{"formula": "K2NiF4-type calcium orthogermanate", "case": "biaxial ε∥ = +0.75%, (001) plane", "xc": "revTPSS", "me* [m₀]": 0.40}
{"formula": "Zn4O3S", "sg": "I-42m", "case": "+1.6% uniaxial strain along [110]", "xc": "optB88-vdW", "me* [m₀]": 0.15}
{"formula": "carbonyl sulfide", "sg": "R3m, rhombohedral", "xc": "TASK", "remark": "doubtful", "me* [m₀]": 3.10}
{"formula": "C22H12S4", "sg": "P-1, triclinic", "xc": "r²SCAN+D3(BJ)", "remark": "doubtful: the cell isn't fully relaxed", "me* [m₀]": 3.48}
{"formula": "copper gold aluminum selenide CuAuAl2Se4", "sg": "I-4, tetragonal", "case": "pressurized to 2 GPa", "xc": "r2SCAN", "me* [m₀]": 0.14}
{"formula": "indium gallium arsenide In3Ga2As5", "sg": "C2, monoclinic", "xc": "r2SCAN", "me* [m₀]": 0.02, "observed": "Ga0.4In0.6As (alloy, F-43m): electron mass 0.038 m_e (300 K, n-type, n = 1e18 to 1e19 cm-3, infrared reflectivity)"}
{"formula": "β-PbO", "sg": "Pbcm", "case": "+1.6% uniaxial strain along [001]", "xc": "LDA", "me* [m₀]": 0.37}
{"formula": "cadmium manganese telluride Cd3MnTe4", "sg": "R3m, rhombohedral", "xc": "AM05", "me* [m₀]": 0.07}